[r2SCAN] Tl₂TcCl₂F₄ (space group C2/m, monoclinic): highest spin moment in any atom-centred sphere = 1.69 μ_B
[r2SCAN] K₂Cd(N₃)₄ (space group C2/m, monoclinic): elastic constant C11 = 37.6 GPa, elastic constant C12 = 17.7 GPa, elastic constant C13 = 14.9 GPa, elastic constant C22 = 40.5 GPa, elastic constant C23 = 14.3 GPa, elastic constant C33 = 19.3 GPa
[HSE06] AcHBrCl (space group R3m, rhombohedral): theoretical minimum direct energy gap = 5.61 eV, theoretical band gap in the presence of spin-orbit coupling = 5.41 eV, theoretical minimum vertical band gap in the presence of SOC = 5.59 eV
[r2SCAN] ThRu₃C (space group Pm3̄m, cubic): Fermi-level DOS projected onto Th 6d orbitals (per eV per Th atom) = 0.062, Fermi-level DOS projected onto Th 5f orbitals (per eV per Th atom) = 0.026, Fermi-level DOS projected onto Ru 4d orbitals (per eV per Ru atom) = 0.55, Fermi-level DOS projected onto C 2p orbitals (per eV per C atom) = 0.026
[r²SCAN shifted to the HSE06 gap with spin–orbit coupling] Bi₃SeBr₇ (space group P3m1, trigonal): ordinary index no at 589 nm (E ⊥ c) = 3.06, refractive index n in the crystallographic c direction at λ = 589 nm = 2.80
[r2SCAN] orthorhombic Ba₂YbCu₃O₇: maximum ρλ over the transport axes = 785 ×10⁻¹⁶ Ω m²
[r2SCAN] SrAg₂Au (space group R3m, rhombohedral): unscreened Drude plasma frequency ħω_p = 5.02 eV, lowest principal unscreened plasma frequency = 3.63 eV, ħω of the lowest plasmon = 7.63 eV, LSPR quality factor −ε′/ε″ (λ = 633 nm) = 1.4, solar-weighted absorptance of an optically thick sample = 33 %, visible light transmittance of a 10 nm film = 50 %
[r2SCAN] Nb₂PtAu₂ (space group Immm, orthorhombic): Vzz(Nb) = -2.99 ×10²¹ V/m², EFG asymmetry parameter η at the Nb site = 0.51, Nb quadrupolar coupling constant CQ (absolute value) = 23.1 MHz, highest-frequency Nb NQR line = 3.77 MHz
[r2SCAN] CmSb3O9 (space group Cmcm): effective hole mass parallel to b = 1.6 m₀, m*h,a = 1.7 m₀
[r2SCAN] W₄B₃ (space group C2/m, monoclinic): formation energy = -0.23 eV per atom
[r2SCAN] GaSbO₄ (gallium antimonate) (space group Cmmm, orthorhombic): number of electrons in occupied 4s states per Ga atom = 0.5, centre of gravity of the occupied Ga 4s states with respect to the top of the valence band = -6.18 eV, number of electrons in occupied 4p states per Ga atom = 0.7, centre of gravity of the occupied Ga 4p states with respect to the top of the valence band = -4.01 eV, number of electrons in occupied 5s states per Sb atom = 0.7, centre of gravity of the occupied Sb 5s states with respect to the top of the valence band = -8.54 eV
[r²SCAN+rVV10] TlBeGaBr₄ (space group P2₁/m, monoclinic): number of electrons in occupied 6s states per Tl atom = 2.0, centre of gravity of the occupied Tl 6s states with respect to the top of the valence band = -3.82 eV, number of electrons in occupied 6p states per Tl atom = 0.7, number of electrons in occupied 4s states per Ga atom = 1.9, centre of gravity of the occupied Ga 4s states with respect to the top of the valence band = -2.86 eV, number of electrons in occupied 4p states per Ga atom = 0.8